Task: estimate the MACE-MPA-0 (machine-learned potential) result for BaSrSe2O6 (R-3) (uniaxially strained by +1.5% along [1-100], zero transverse strain).
Answer: energy relative to the unstrained structure 1.113 meV per atom and stress along the uniaxial loading direction (positive for tension) 1.254 GPa

Q: What does r2SCAN-L give for ordered Si0.5Ge0.25Sn0.25 (R3m) ((0001)-plane biaxial strain: +0.8%)?
A: The energy relative to the unstrained structure is 0.824 meV per atom and the ⟨σ∥⟩ (tension positive) is 1.218 GPa.

Task: estimate the MEAM (force field) result for fluorite-type PtAl2 (Fm-3m) (-1.2% uniaxial strain along [001]).
Answer: energy relative to the unstrained structure -0.779 meV per atom and stress along the uniaxial loading direction (positive for tension) 1.008 GPa

Task: estimate the PET-OMat-S (machine-learned potential) result for Li2CdSiSe4 (I-4) (-1.6% uniaxial strain along [100]).
Answer: energy relative to the unstrained structure 0.597 meV per atom and stress along the uniaxial loading direction (positive for tension) -0.463 GPa

Q: What does optB88-vdW give for cinnabar-type mercury telluride ((11-20)-plane biaxial strain: -1%)?
A: The energy relative to the unstrained structure is 1.011 meV per atom and the ⟨σ∥⟩ (tension positive) is -0.504 GPa.

Task: estimate the r2SCAN+rVV10 result for SrNbNO2 (I4cm) (uniaxially strained by +1% along [110], zero transverse strain).
Answer: energy relative to the unstrained structure 1.225 meV per atom and stress along the uniaxial loading direction (positive for tension) 2.929 GPa

Task: estimate the PBEsol result for Cu4Zr2Se3S3 (Cm) ((001)-plane biaxial strain: -4.5%).
Answer: energy relative to the unstrained structure 28.11 meV per atom and ⟨σ∥⟩ (tension positive) -5.528 GPa

Q: What does MACE-MPA-0 (machine-learned potential) give for 2H-cuprous aluminate ((10-10)-plane biaxial strain: -0.8%)?
A: The energy relative to the unstrained structure is 1.756 meV per atom and the ⟨σ∥⟩ (tension positive) is -3.476 GPa.